Computed values

| Compound | Method | Remark | Decadic logarithm of the forward rate coefficient in s⁻¹ at 200 °C | Decadic logarithm of the forward rate coefficient in s⁻¹ at 300 °C | Decadic logarithm of the forward rate coefficient in s⁻¹ at 400 °C | log10 of the reverse rate constant in s⁻¹ at 300 °C, per site at unit coverages |
|---|---|---|---|---|---|---|
| transfer of the CH3C(O)CC(CH3)O ligand from adsorbed Mo(CH3C(O)CC(CH3)O) to the Mo(110) surface, giving Mo* and CH3C(O)CC(CH3)O* | harmonic transition-state theory on rev-vdW-DF2 | this method missed its lab check on barriers | 7.0 | 8.0 | 8.6 | 4.7 |